With PBEsol, we obtain for ordered Ca2Se0.5S2.5 [Cm] a lowest optical phonon frequency at Γ (imaginary shown as negative) of 62.13 cm^-1, a one-third of the trace of the high-frequency dielectric tensor of 8.657 and a n∞ (orientational average) of 2.942.